DFT results

crystal & functional & minimum adatom–Cu distance in the ground-state adsorption geometry [Å] & height above the topmost atom of the clean surface at the most stable adsorption site [Å] & atoms-in-molecules (AIM) charge at the lowest-energy site [e] & magnitude of the adatom's Hirshfeld magnetic moment (spin only) at the lowest-energy site [Bohr magnetons] \\
\hline
individual Cr atom on the (100) surface of Cu & r²SCAN+rVV10 & 2.57 & 1.85 & 0.49 & 4.54 \\